First-principles data

Calculations on a Ga atom (with a share of the trapped electrons; neighbours O at 1.88, 1.89 and 1.92 Å; nearest metal Ga at 2.60 Å; 1.68 Å from the defect) at an O vacancy with one H 3.7 Å away (charge -1; as H on metal; the missing O was bonded to 1 In, 1 Ga and 2 Zn; the metals nearest to the vacant site are Ga at 1.2 Å, Ga at 1.7 Å, Ga at 2.8 Å, Zn at 3.0 Å and In at 3.3 Å) in amorphous InGaZnO4 quenched at 3 K/ps with r²SCAN ΔSCF (remark: not checked against measurements; a learned potential made the glass; it may ionize in a larger cell; metals trap two of the electrons, and in HSE06 such forms are almost never as stable as charge +1; without the cell's charged background, about 0.2 eV higher per unit of positive charge) yield a core-electron binding energy shift ΔCEBE of Ga 2p from the Ga mean in the defect-free film of -0.95 eV. Calculations on a Ga atom (neighbours O at 1.89, 1.93, 1.97, 2.01 and 2.04 Å; nearest metal In at 3.01 Å) in non-crystalline In-Ga oxide of metal composition In:Ga = 1:1 (defect-free, quenched sample 7) with HSE06 ΔSCF on r²SCAN geometries (remark: not checked against measurements; a learned potential made the glass) yield a core-electron binding energy shift ΔCEBE of Ga 2p from the Ga mean in the defect-free film of -0.04 eV. With HSE06 ΔSCF on r²SCAN geometries, we obtain for a Ga atom (with a share of the trapped electrons; neighbours O at 1.84, 1.96 and 2.15 Å; nearest metal In at 2.84 Å; 1.49 Å from the defect) at an O vacancy (charge 0; the missing O was bonded to 1 In and 2 Ga; nearest metals Ga at 1.5 Å, In at 1.9 Å, Ga at 2.4 Å, Ga at 3.3 Å and Ga at 3.7 Å) in a-In–Ga–Zn–O with cation ratio In:Ga:Zn = 2:3:1 (remark: not checked against measurements; a learned potential made the glass) a core-electron binding energy shift ΔCEBE of Ga 2p from the Ga mean in the defect-free film of -0.65 eV. Calculations on a Ga atom (neighbours O at 1.82, 1.85, 1.87 and 1.89 Å; nearest metal Ga at 2.90 Å) in non-crystalline Ga-Zn oxide of metal composition Ga:Zn = 5:1 (defect-free, quenched sample 3) with LAK ΔSCF on r²SCAN geometries (remark: not checked against measurements; a learned potential made the glass) yield a core-electron binding energy shift ΔCEBE of Ga 2p from the Ga mean in the defect-free film of 0.41 eV. With HSE06 ΔSCF on r²SCAN geometries, we obtain for a Ga atom (with a share of the trapped electrons; neighbours O at 1.90, 1.92 and 1.98 Å; nearest metal Ga at 2.54 Å; 2.54 Å from the defect) at interstitial H (charge -1; as a hydroxyl; nearest metals Ga at 2.4 Å, Ga at 2.5 Å, Ga at 2.5 Å, Ga at 2.7 Å and Ga at 2.8 Å) in amorphous In-Ga oxide (In:Ga = 1:5) (remark: not checked against measurements; a learned potential made the glass; metals trap two of the electrons, and in HSE06 such forms are almost never as stable as charge +1; without the cell's charged background, about 0.2 eV higher per unit of positive charge) a core-electron binding energy shift ΔCEBE of Ga 2p from the Ga mean in the defect-free film of -0.41 eV. With PBEsol ΔSCF on HSE06 geometries, we obtain for a Ga atom (bonded to 4 O at 1.81 to 1.95 Å; 3.4 Å from the defect's centre; 3.6 Å into the amorphous InGaZnO4 from the interface) at an O vacancy with 2 N in place of 2 O beside it (charge 0; 1.0 Å into the amorphous InGaZnO4 from the interface) in a stack of amorphous SiO2 on amorphous InGaZnO4 (remark: atoms' shifts narrowly missed their lab check; one small model of the interface; includes a wider rearrangement of the stack) a Ga 2p BE shift vs. the same atom without the defect of 0.14 eV, a ΔEB^initial(Ga 2p) vs. the same atom without the defect of 0.17 eV and a screening part of the defect-induced Ga 2p core-level shift (same atom, with vs. without the defect) of -0.03 eV. With PBEsol ΔSCF on HSE06 geometries, we obtain for a Ga atom (bonded to 3 N at 1.90 to 1.91 Å and 1 S at 2.25 Å; bonded to the added S; 1.5 Å into the GaN from the interface at the N face (000-1) of GaN) at an N dangling bond (backed by three Ga) with S in place of the N (charge 0; 0.4 Å into the GaN from the interface at the N face (000-1) of GaN) in a stack of SiO2 on the polar faces of GaN (remark: atoms' shifts narrowly missed their lab check; one small model of the interface) a Ga 2p BE shift vs. the same atom without the defect of 0.03 eV, a ΔEB^initial(Ga 2p) vs. the same atom without the defect of 0.21 eV and a screening part of the defect-induced Ga 2p core-level shift (same atom, with vs. without the defect) of -0.18 eV. With HSE06 ΔSCF on r²SCAN geometries, we obtain for a Ga atom (with a share of the trapped electrons; neighbours O at 1.88, 1.90, 2.05 and 2.14 Å; nearest metal Ga at 2.44 Å; 3.93 Å from the defect) at an O vacancy holding one H (charge -1; as H on metal; the missing O was bonded to 1 In, 2 Ga and 1 Zn; nearest metals Ga at 1.7 Å, Zn at 2.1 Å, In at 2.3 Å, Ga at 2.6 Å and Ga at 3.4 Å) in a-In–Ga–Zn–O with cation ratio In:Ga:Zn = 1:4:1 (remark: not checked against measurements; a learned potential made the glass; metals trap two of the electrons, and in HSE06 such forms are almost never as stable as charge +1; includes a lasting rearrangement of the glass; without the cell's charged background, about 0.2 eV higher per unit of positive charge) a core-electron binding energy shift ΔCEBE of Ga 2p from the Ga mean in the defect-free film of -0.47 eV. Calculations on the nearest metal to an H on metal at an O vacancy holding two H (charge +2) in amorphous Ga2O3 with HSE06 ΔSCF on r²SCAN geometries (remark: not checked against measurements; a learned potential made the glass; without the cell's charged background, about 0.2 eV higher per unit of positive charge) yield a ΔEB(Ga 2p) relative to the Ga average in the defect-free film (mean of 8 sites where the atom is Ga) of 0.33 eV, a minimum Ga 2p core-level binding-energy shift over 8 Ga sites (relative to the Ga mean in the defect-free film) of -0.37 eV, a highest gallium 2p binding-energy shift among the 8 sites occupied by gallium, with that element's mean in the defect-free film taken as zero of 0.67 eV, an average Ga 2p BE shift for the 4 sites with 3 O and 1 H nearest neighbors (vs. the Ga mean in the defect-free film) of 0.15 eV and an average Ga 2p BE shift for the 4 sites with 4 O and 1 H nearest neighbors (vs. the Ga mean in the defect-free film) of 0.52 eV. With HSE06 ΔSCF on r²SCAN geometries, we obtain for a Ga atom (with a share of the trapped electrons; neighbours O at 1.90, 1.92 and 1.93 Å; nearest metal Zn at 2.49 Å; 1.69 Å from the defect) at an O vacancy (charge 0; the missing O was bonded to 2 Ga and 1 Zn; nearest metals Zn at 1.6 Å, Ga at 1.7 Å, Ga at 2.3 Å, Ga at 2.8 Å and Zn at 3.7 Å) in a-In–Ga–Zn–O with cation ratio In:Ga:Zn = 1:2:1 (remark: not checked against measurements; a learned potential made the glass) a core-electron binding energy shift ΔCEBE of Ga 2p from the Ga mean in the defect-free film of -0.71 eV. Calculations on the Rh_i defect in wurtzite gallium nitride (space group P63mc) (charge +3, atom: Ga with 4 N at 1.81 to 2.07 Å and 1 Rh at 2.32 Å, 2.3 Å from the defect) with HSE06 ΔSCF on r²SCAN geometries (remark: such values missed their lab check, which had only other elements) yield a ΔEB(Ga 2p) relative to the perfect crystal of 2.02 eV. Calculations on the V_As-Zn_Ga complex in zincblende gallium arsenide (charge 0, atom: Ga with 3 As at 2.50 to 2.62 Å and 1 Ga at 2.98 Å, 2.0 Å from the defect) with HSE06 ΔSCF on r²SCAN geometries (remark: such values missed their lab check, which had only other elements; one k-point can split like atoms by about 0.3 eV) yield a ΔEB(Ga 2p) relative to the perfect crystal of -0.11 eV.